DFT results

HgZn3S2Se2 [P3m1] was studied in Stillinger-Weber (force field), where its arithmetic mean of the Voigt and Reuss shear moduli equals 29.67 GPa, its VRH Young's modulus equals 78.40 GPa, its elastic tensor component C11 equals 111.0 GPa, its elastic tensor component C12 equals 53.96 GPa, its elastic tensor component C13 equals 50.94 GPa and its elastic tensor component C33 equals 124.6 GPa.